DFT results

Task: estimate the TASK result for C28H30O2S2 (space group P-1).
Answer: hole effective mass mh* harmonically averaged over directions 2.417 m_0